CAM-B3LYP run on orthorhombic Cd3HgS4 (cadmium mercury sulfide) (No. 38) (remark: doubtful: it includes the strain energy of another functional's geometry) finished: ΔE_mix vs. P42/mnm HgS and P42/mnm CdS = 1.595 meV per atom